When gaseous CuCl2 is calculated with PBE0-D3(BJ), the Cu-Cl distance (centre to ligand) is 2.043 Å, the intrinsic atomic orbital charge on the central Cu is 1.02 e and the Bader charge on the central Cu is 0.93 e.